rev-vdW-DF2//r2SCAN+rVV10 gives a full inhibitor layer of (dimethylamino)dimethyl(octyl)silane (bound by SiMe2(nOct)(NMe2) → SiC12H28N* + ½ H2) on bare copper(111) (1.48 nm² supercell, coverage of 1.3 molecules/nm²) (remark: r2SCAN+rVV10 missed its lab check on layers' densities and losses) a mean reaction energy per molecule of -0.55 eV and a reaction energy for returning the most weakly bound molecule to the layer of -0.60 eV.
ωB97M-V//r2SCAN+rVV10 predicts that a full inhibitor layer of CF3C2H4SH (bound by CF3C2H4SH + OH* → C3H4SF3* + H2O) on a-SiO$_2$ (4.1 OH/nm²) (1.45 nm² supercell, coverage of 3.4 molecules/nm²) (remark: r2SCAN+rVV10 missed its lab check on layers' densities and losses; one patch of a glass that a learned potential made; the full layer is unfavourable at 200 °C and 100 Pa; the slab has a lower form; this layer may not form) has a mean reaction energy per molecule of 0.38 eV and a reaction energy for returning the most weakly bound molecule to the layer of 0.40 eV.
RPBE//r2SCAN+rVV10 predicts that a full inhibitor layer of methoxytrimethylsilane (bound by SiMe3(OMe) → SiC4H11O* + ½ H2) on bare ruthenium(0001) (1.57 nm² supercell, coverage of 2.5 molecules/nm²) (remark: r2SCAN+rVV10 missed its lab check on layers' densities and losses; a molecule has in effect broken) has a mean reaction energy per molecule of 0.91 eV and a reaction energy for returning the most weakly bound molecule to the layer of 1.33 eV.
rev-vdW-DF2//r2SCAN+rVV10 predicts that a full inhibitor layer of hexamethyldisilazane (bound by SiMe3(NHSiMe3) → Si2C6H18N* + ½ H2) on bare tungsten(110) (1.48 nm² supercell, coverage of 2.0 molecules/nm²) (remark: r2SCAN+rVV10 missed its lab check on layers' densities and losses; a molecule has in effect broken) has a mean reaction energy per molecule of -1.22 eV.
rev-vdW-DF2//r2SCAN+rVV10 predicts that a full inhibitor layer of trimethoxy(propyl)silane (bound by Si(nPr)(OMe)3 + H* → SiC5H13O2* + CH4O) on β-Si$_3$N$_4$(0001) surface terminated with 6.0 OH nm⁻² and 6.0 NH nm⁻² (1.50 nm² supercell, coverage of 2.0 molecules/nm²) (remark: r2SCAN+rVV10 missed its lab check on layers' densities and losses; the slab has a lower form; this layer may not form) has a mean reaction energy per molecule of -0.70 eV and a reaction energy for returning the most weakly bound molecule to the layer of -0.90 eV.
ωB97M-V//r2SCAN+rVV10 predicts that a full inhibitor layer of CF3C2H4SH (bound by CF3C2H4SH + OH* → C3H4SF3* + H2O) on a-Al$_2$O$_3$ (7.2 OH/nm²) (1.11 nm² supercell, coverage of 2.7 molecules/nm²) (remark: r2SCAN+rVV10 missed its lab check on layers' densities and losses; one patch of a glass that a learned potential made; the full layer is unfavourable at 200 °C and 100 Pa; the slab has a lower form) has a mean reaction energy per molecule of -0.04 eV and a reaction energy for returning the most weakly bound molecule to the layer of 0.17 eV.
optB88-vdW//r2SCAN+rVV10 gives a full inhibitor layer of C6H6 (bound by C6H6 → C6H5* + ½ H2) on bare molybdenum(110) (1.54 nm² supercell, coverage of 2.6 molecules/nm²) (remark: r2SCAN+rVV10 missed its lab check on layers' densities and losses) a mean reaction energy per molecule of -1.40 eV and a reaction energy for returning the most weakly bound molecule to the layer of -1.23 eV.